Calculated properties

| Formula | Symmetry | System | Functional | Result |
|---|---|---|---|---|
| CoPtSi2 | Pmn21 | - | MACE-MPA-0 (machine-learned potential) | lowest optical phonon at the zone centre (negative if imaginary) 71.04 cm⁻¹ |
| VTi3Si4 | No. 47 | neutral antisite Si on the vanadium sublattice (Si_{V}), 32-atom supercell | DFT (PBEsol) | density of states within about 0.4 eV of the Fermi level 0.618 states/eV per atom |